crystal, symmetry, system, method, computed band gap [eV]
orthorhombic ordered Sn0.25Si0.25Ge0.5, #42, "biaxially strained by +3% in the (001) plane, cell otherwise fixed", GGA-PBEsol, 0.00